Calculated properties

Calculations on BaB₂S₃O₁₃ in Pnma, no. 62 with DFT-r2SCAN yield a mean Bader charge (Ba) of 1.75 e, a mean Bader charge (B) of 2.46 e, a mean Bader charge (S) of 4.09 e and a mean Bader charge (O) of -1.46 e.